Computed values

According to HSE06 ΔSCF on r2SCAN+rVV10 geometries, an O atom (in CH3O3S; bonded to S; one of 2 alike) of the adsorbed product of the step OH* + MeSO3H → O3SMe* + H2O on amorphous SiO2 with 4.1 OH per nm² (coverage 0.69 per nm²) (remark: its lab check passed, but had no case like this; one small patch, and a learned potential made the glass; the surface is metastable, as it has a lower form; the product may have lower forms) has a BE(O 1s) relative to E_vac of the surface prior to adsorption (single-line experimental calibration) of 538.22 eV and an O 1s CLS relative to the substrate component of 0.05 eV.